First-principles data

KYO2 (potassium yttrium oxide) (P6_3/mmc, #194), 10 GPa
functional: TASK
calculated minimum direct energy gap: 6.019 eV

Co7Rh intermetallic (I4/mmm, #139)
functional: TM
remark: doubtful: it includes the strain energy of another functional's geometry
formation energy from the elements: 0.07 eV per atom